PET-OMAD-S (machine-learned potential) run on Hf3Al2B4 in R32, -1.6% uniaxial strain along [1-100] (remark: without LO-TO splitting) finished: highest Γ-point phonon frequency = 765 cm⁻¹
GGA-PBEsol run on monoclinic Sr₂Sc₂O₅ in C2/m finished: ε(0) = 17.8
rev-vdW-DF2 run on Y3Zn2Si in P4/mmm finished: mean density of states in a window of roughly ±0.2 eV centred on EF = 0.691 states/eV per atom
PET-OMat-S (machine-learned potential) run on tetragonal Ag₅Cu₃ in P4/mmm finished: G_Hill = 26.95 GPa, Young's modulus (Voigt–Reuss–Hill average) = 74.19 GPa, elastic stiffness coefficient c11 = 131.7 GPa, elastic stiffness coefficient c12 = 73.72 GPa, elastic stiffness coefficient c13 = 93.99 GPa, elastic stiffness coefficient c33 = 111.9 GPa